{"formula": "InGaZnO4 (amorphous)", "case": "O atom (neighbours Zn at 1.88 Å (which has 4 O), Zn at 1.88 Å (3 O), In at 2.05 Å (5 O); 2.49 Å from the defect) at an O vacancy holding one H (charge +1; as H on metal; the missing O was bonded to 1 In, 1 Ga and 1 Zn; nearest metals Ga at 1.7 Å, Zn at 2.1 Å, In at 2.3 Å, Zn at 2.8 Å and Zn at 3.0 Å)", "xc": "r2SCAN meta-GGA", "remark": "such values missed their lab check; a learned potential made the glass", "¹⁷O NMR quadrupolar coupling parameter C_Q [MHz]": 3.84, "asymmetry η_Q of the quadrupole coupling tensor": 0.35}